{"formula": "SSb2W(110)", "sg": "C2/m, #12", "case": "9.4 Å thick", "xc": "r²SCAN", "mean density of states in a window of roughly ±0.2 eV centred on EF [states/eV per atom]": 0.363}
{"formula": "Cr5Ir", "sg": "P4/mmm", "xc": "PBEsol+SOC", "mean density of states in a window of roughly ±0.2 eV centred on EF [states/eV per atom]": 1.020, "largest local magnetic moment (spin contribution) [μB]": 0.344, "maximum absolute site-resolved orbital moment m_orb [μB]": 0.017}
{"formula": "Ni2TlSe2 (nickel thallium selenide)", "sg": "I4/mmm, #139", "case": "(101) surface, 7.3 Å thick", "xc": "rVV10", "mean density of states in a window of roughly ±0.2 eV centred on EF [states/eV per atom]": 0.950}
{"formula": "LaRu2GeSi", "sg": "I4mm", "xc": "HSE12", "mean density of states in a window of roughly ±0.2 eV centred on EF [states/eV per atom]": 0.288}
{"formula": "hexagonal C40 Si2Ti(0001)", "case": "6.5 Å thick", "xc": "WC", "mean density of states in a window of roughly ±0.2 eV centred on EF [states/eV per atom]": 0.839}
{"formula": "LuCuAs2", "sg": "P4/nmm", "case": "(100) surface, 9.5 Å film", "xc": "r²SCAN+SOC", "mean density of states in a window of roughly ±0.2 eV centred on EF [states/eV per atom]": 0.320}
{"formula": "V-Cr compound V11Cr", "sg": "Cmmm, #65", "case": "(010) surface, 18.8 Å thick", "xc": "SOGGA", "mean density of states in a window of roughly ±0.2 eV centred on EF [states/eV per atom]": 1.608}
{"formula": "Nb-Sn compound NbSn2", "sg": "I4/mcm, #140", "case": "(100) surface, 10.3 Å thick", "xc": "GGA-PBEsol", "mean density of states in a window of roughly ±0.2 eV centred on EF [states/eV per atom]": 0.908}
{"formula": "Cr-Ir-Rh compound CrIr2Rh", "sg": "I4/mmm, #139", "case": "(100) surface, 7.5 Å thick", "xc": "LDA", "mean density of states in a window of roughly ±0.2 eV centred on EF [states/eV per atom]": 1.199, "near-EF spin polarization [%]": 18.43, "largest local magnetic moment (spin contribution) [μB]": 2.152}
{"formula": "Ti2Mn3Si (titanium manganese silicide)", "sg": "P6_3/mmc, #194", "case": "(10-10) surface, 4.1 Å thick", "xc": "PBEsol+SOC", "mean density of states in a window of roughly ±0.2 eV centred on EF [states/eV per atom]": 1.361, "largest local magnetic moment (spin contribution) [μB]": 3.132, "maximum absolute site-resolved orbital moment m_orb [μB]": 0.015}
{"formula": "Sc2GaSn3", "sg": "I41/amd", "case": "(001) surface, 7.5 Å film", "xc": "TM", "mean density of states in a window of roughly ±0.2 eV centred on EF [states/eV per atom]": 0.734}
{"formula": "Rh-Co-Al compound Rh5CoAl4", "sg": "P4/mmm, #123", "case": "(110) surface, 8.3 Å thick", "xc": "GGA-PBEsol", "mean density of states in a window of roughly ±0.2 eV centred on EF [states/eV per atom]": 0.699, "near-EF spin polarization [%]": -27.86, "largest local magnetic moment (spin contribution) [μB]": 2.085}
{"formula": "V-Sn compound V8Sn", "sg": "I4/mmm, #139", "case": "(101) surface, 8.6 Å thick", "xc": "N12", "mean density of states in a window of roughly ±0.2 eV centred on EF [states/eV per atom]": 1.230}
{"formula": "Ba-Ca-Mg compound Ba5CaMg4", "sg": "P4/mmm, #123", "case": "(101) surface, 4.2 Å thick", "xc": "LDA", "mean density of states in a window of roughly ±0.2 eV centred on EF [states/eV per atom]": 1.184}
{"formula": "La2O (lanthanum oxide)", "sg": "P4/mmm, #123", "case": "(110) surface, 12.8 Å thick", "xc": "HSE", "mean density of states in a window of roughly ±0.2 eV centred on EF [states/eV per atom]": 0.697}
{"formula": "Mg-Ir-Rh-Al compound MgIrRhAl", "sg": "F-43m, #216", "case": "(110) surface, 10.7 Å thick", "xc": "r²SCAN", "remark": "doubtful", "mean density of states in a window of roughly ±0.2 eV centred on EF [states/eV per atom]": 0.405}